r²SCAN+rVV10 gives Nd-doped tetragonal (P42/nmc) HfO2 with Nd on 6.25% of cation sites and compensating vacancies on 1.56% of O sites (in-plane lattice fixed to the polar phase's (111) plane at -2% biaxial strain, most stable orientation of this phase, one Hf30Nd2O63 special quasirandom structure) (remark: the tetragonal cell is distorted, and is tetragonal only on average) a CN_eff(Nd) of 7.7, an average bond distance of Nd to its bonded neighbors of 2.398 Å, a CN_eff(Hf) of 6.7, an average bond distance of Hf to its bonded neighbors of 2.131 Å, a CN_eff(O) of 3.4 and an average bond distance of O to its bonded neighbors of 2.139 Å.
r²SCAN+rVV10 gives the polar Pca2₁ phase of ZrO2 with 6.25 cat.% Nd and compensating vacancies on 1.56% of O sites (film orientation (001), +2% biaxial strain, Zr30Nd2O63 simulation cell, one quasi-random structure) a CN_eff(Nd) of 6.5, an average bond distance of Nd to its bonded neighbors of 2.367 Å, a CN_eff(Zr) of 6.4, an average bond distance of Zr to its bonded neighbors of 2.152 Å, a CN_eff(O) of 3.3 and an average bond distance of O to its bonded neighbors of 2.159 Å.
r²SCAN+rVV10 predicts that monoclinic P21/c ZrO2 with 18.8% cation-site Nd doping and 4.69% of O sites vacant for charge compensation (no applied stress, one SQS realization with cell contents Zr26Nd6O61) has a CN_eff(Nd) of 6.6, an average bond distance of Nd to its bonded neighbors of 2.364 Å, a CN_eff(Zr) of 6.3, an average bond distance of Zr to its bonded neighbors of 2.134 Å, a CN_eff(O) of 3.2 and an average bond distance of O to its bonded neighbors of 2.156 Å.